First-principles data

copper sulfide (CuS2) (Pnnm), (100)-oriented single crystal, current direction [001], completely diffuse boundary scattering at the surfaces
functional: r2SCAN + a Boltzmann size-effect model
remark: not checked against measurements; its bulk resistivity comes from a calculation that missed its lab check
ρ(295 K) of a square wire, w = h = 5 nm: 48.0 uOhm cm
ρ(295 K) of a square wire, w = h = 10 nm: 35.7 uOhm cm
ρ(295 K) of a square wire, w = h = 20 nm: 29.7 uOhm cm

AlB2-type NbB2 (P6/mmm), grain-boundary-free, perfectly rough surfaces (p = 0), orientationally averaged
functional: r2SCAN + a Boltzmann size-effect model
remark: not checked against measurements; its bulk resistivity comes from a calculation that missed its lab check
ρ(295 K) of a square wire, w = h = 5 nm: 21.6 uOhm cm
ρ(295 K) of a square wire, w = h = 10 nm: 15.5 uOhm cm
ρ(295 K) of a square wire, w = h = 20 nm: 12.5 uOhm cm
ρ(295 K) of a square wire, w = h = 50 nm: 10.8 uOhm cm